DFT-HSE06 predicts that an As dangling bond (backed by two Ga and one Al) with added F near the interface of Al2O3 on As-terminated GaAs(001) (1.0 Å into the GaAs from interface 2, the lower As-terminated (001) face of GaAs against Al2O3) (remark: one site in one model; a lower structure may be missing; the passivant also bonds to other atoms; the passivant doesn't stay bonded at the defect; includes a wider rearrangement of the stack; the defect moves or rebonds away from this site; this method missed its lab check) has a transition level above valence band of GaAs (0/-1) of 0.02 eV.